HSE06 ΔSCF on r2SCAN geometries gives a Ga atom (with a share of the trapped electrons; neighbours O at 1.84, 1.89 and 1.96 Å; nearest metal Zn at 2.52 Å; 1.59 Å from the defect) at an O vacancy holding one H (charge -1; as H on metal; the missing O was bonded to 1 Ga and 2 Zn; nearest metals Zn at 1.4 Å, Ga at 1.6 Å, Zn at 2.3 Å, Zn at 3.2 Å and Zn at 3.3 Å) in a-Ga-Zn-O (cation ratio Ga:Zn = 1:2) (remark: not checked against measurements; a learned potential made the glass; metals trap two of the electrons, and in HSE06 such forms are almost never as stable as charge +1; without the cell's charged background, about 0.2 eV higher per unit of positive charge) a core-level Ga 2p binding-energy shift (relative to its element's mean in the defect-free film) of -1.07 eV. HSE06 ΔSCF on r2SCAN geometries gives a Ga atom (neighbours O at 1.83, 1.85, 1.87 and 1.87 Å; nearest metal Ga at 2.88 Å) in amorphous Ga-Zn oxide (Ga:Zn = 2:1) (defect-free, quenched sample 4) (remark: not checked against measurements; a learned potential made the glass) a core-level Ga 2p binding-energy shift (relative to its element's mean in the defect-free film) of 0.30 eV. HSE06 ΔSCF gives a Ga atom (bonded to 3 O at 1.85 to 1.88 Å and 1 N at 1.96 Å; bonded to the added N; 0.3 Å into the amorphous InGaZn4O7 from the interface) at an O vacancy with added N (charge +2; spin moment 1 μB; 0.6 Å into the amorphous HfO2 from the interface) in a stack of amorphous HfO2 on amorphous InGaZn4O7 (remark: atoms' shifts narrowly missed their lab check; one small model of the interface; the mean of any spin-split line; includes a wider rearrangement of the stack) a core-level Ga 2p binding-energy shift (relative to the same atom without the defect) of 0.30 eV. HSE06 ΔSCF on r2SCAN geometries predicts that N on P's site next to O on P's site in zinc-blende GaP [F-43m] (charge -1, atom: Ga with 1 O at 2.02 Å, 2 P at 2.43 to 2.46 Å and 1 Ga at 2.62 Å, 2.0 Å from the defect) (remark: such values missed their lab check, which had only other elements; one k-point can split like atoms by about 0.3 eV) has a core-level Ga 2p binding-energy shift (relative to the perfect crystal) of -0.35 eV. r2SCAN ΔSCF predicts that a Ga atom (neighbours O at 1.81, 1.84, 1.84 and 1.94 Å; nearest metal Ga at 2.71 Å; 2.72 Å from the defect) at an O vacancy (charge +2; the missing O was bonded to 2 Ga and 1 Zn; nearest metals Zn at 2.2 Å, In at 2.5 Å, Ga at 2.7 Å, Ga at 3.0 Å and Zn at 3.2 Å) in amorphous In-Ga-Zn-O (In:Ga:Zn = 2:3:1) (remark: not checked against measurements; a learned potential made the glass; without the cell's charged background, about 0.2 eV higher per unit of positive charge) has a core-level Ga 2p binding-energy shift (relative to its element's mean in the defect-free film) of 0.46 eV. HSE06 ΔSCF gives a Ga atom (bonded to 3 N at 2.01 to 2.04 Å and 1 Si at 2.48 Å; 1.8 Å from the defect's centre; 0.5 Å into the GaN from the interface at the Ga face (0001) of GaN) at an O vacancy (charge 0; 0.7 Å into the amorphous SiO2 from the interface at the Ga face (0001) of GaN) in a stack of SiO2/GaN stack with interfaces on the polar GaN faces (remark: atoms' shifts narrowly missed their lab check; one small model of the interface) a core-level Ga 2p binding-energy shift (relative to the mean line inside the GaN without the defect) of -0.37 eV. HSE06 ΔSCF predicts that a Ga atom (bonded to 4 O at 1.81 to 1.97 Å; 2.7 Å from the defect's centre; 3.0 Å into the amorphous InGaZnO4 from the interface) at an O vacancy with added Cl (charge +1; 2.5 Å into the amorphous InGaZnO4 from the interface) in a stack of amorphous SiO2 on amorphous InGaZnO4 (remark: atoms' shifts narrowly missed their lab check; one small model of the interface; includes a wider rearrangement of the stack) has a core-level Ga 2p binding-energy shift (relative to the same atom without the defect) of 0.53 eV. r2SCAN ΔSCF predicts that a Ga atom (neighbours O at 1.80, 1.82, 1.85 and 1.93 Å; nearest metal In at 3.00 Å; 3.06 Å from the defect) at interstitial H (charge +1; as a hydroxyl; nearest metals In at 2.5 Å, Ga at 2.5 Å, Ga at 2.7 Å, Ga at 3.1 Å and Ga at 3.1 Å) in a-In-Ga-O (cation ratio In:Ga = 1:1) (remark: not checked against measurements; a learned potential made the glass; includes a lasting rearrangement of the glass; without the cell's charged background, about 0.2 eV higher per unit of positive charge) has a core-level Ga 2p binding-energy shift (relative to its element's mean in the defect-free film) of 0.61 eV. r2SCAN ΔSCF gives a Ga atom (neighbours O at 1.76, 1.83 and 1.92 Å; H at 1.67 Å; nearest metal Ga at 3.07 Å; 1.67 Å from the defect) at an O vacancy holding one H (charge +1; as H on metal; the missing O was bonded to 1 In and 2 Ga; nearest metals Ga at 1.6 Å, Ga at 2.0 Å, In at 2.5 Å, Ga at 3.3 Å and Ga at 3.6 Å) in amorphous In-Ga oxide (In:Ga = 1:5) (remark: not checked against measurements; a learned potential made the glass; without the cell's charged background, about 0.2 eV higher per unit of positive charge) a core-level Ga 2p binding-energy shift (relative to its element's mean in the defect-free film) of -0.13 eV. PBEsol ΔSCF on r2SCAN geometries gives a single vacancy next to a substitutional gallium dopant in germanium (at the measured lattice, charge -1, atom: Ga with 3 Ge at 2.42 Å, part of the defect) (remark: such values missed their lab check, which had only other elements; the ground state's spin is unsure; one k-point can split like atoms by about 0.3 eV; less sure, as charge may have moved towards the hole) a core-level Ga 2p binding-energy shift (relative to Ga on Ge's site at charge -1) of 0.36 eV. r2SCAN ΔSCF gives a Ga atom (with a share of the trapped electrons; neighbours O at 1.85, 1.90 and 1.90 Å; nearest metal Ga at 2.43 Å; 1.11 Å from the defect) at an O vacancy (charge 0; the missing O was bonded to 1 In and 2 Ga; nearest metals Ga at 1.1 Å, Ga at 1.7 Å, In at 2.6 Å, In at 3.0 Å and Zn at 3.3 Å) in amorphous In-Ga-Zn-O (In:Ga:Zn = 2:1:1) (remark: not checked against measurements; a learned potential made the glass) a core-level Ga 2p binding-energy shift (relative to its element's mean in the defect-free film) of -0.51 eV. r2SCAN ΔSCF gives a Ga atom (with a share of the trapped electrons; neighbours O at 1.90, 1.91, 2.09 and 2.21 Å; nearest metal In at 2.65 Å; 1.59 Å from the defect) at an O vacancy (charge 0; the missing O was bonded to 1 In and 2 Ga; nearest metals In at 1.5 Å, Ga at 1.6 Å, Ga at 2.4 Å, Zn at 2.7 Å and In at 3.4 Å) in amorphous In-Ga-Zn-O (In:Ga:Zn = 3:1:1) (remark: not checked against measurements; a learned potential made the glass) a core-level Ga 2p binding-energy shift (relative to its element's mean in the defect-free film) of 0.14 eV.